Within r2SCAN+rVV10, a C atom (in C5H10O2; bonded to 4 C) of reacted tBuCOOH (turned into C6H13O2 (with CH3 from the slab, on Si)) on α-cristobalite SiO2(101) with 2.4 OSiMe3 and 2.4 OH per nm² (coverage 0.61 per nm²) (remark: one of several forms of this termination; other products may be lower) is found to have a minimum bond distance r_min(C–C) of 1.53 Å, a largest bond length d(C–C) of 1.56 Å and a vertical position with respect to the top non-H surface atom prior to adsorption of 1.2 Å.